DFT results

Q: What does PBEsol give for a V_N^0 center in K2SrNiN6O12 [Fm-3, #202] (44-atom simulation cell, with respect to the elemental phases)?
A: The formation energy is 1.45 eV.

Task: estimate the r²SCAN result for a neutral Si-on-Ge antisite (14-fold site) in Ta2WGe3Si3 [C2] (27-atom cell, from the pure elements).
Answer: formation energy -0.53 eV

Q: What does HSE06 give for a V_Nb^0 center in Ti4NbC3N2 [R-3m, #166] (40-atom simulation cell, with respect to the elemental phases) (remark: doubtful: it includes the strain energy of another functional's geometry)?
A: The formation energy is 6.15 eV.

Q: What does PET-MAD-S 1.6 (machine-learned potential) give for a neutral Mo vacancy (site 1 of 3) in NbMo3S4Se4 [Pmm2] (24-atom cell, from the pure elements) (remark: doubtful: it includes the strain energy of another functional's geometry)?
A: The formation energy is 5.47 eV.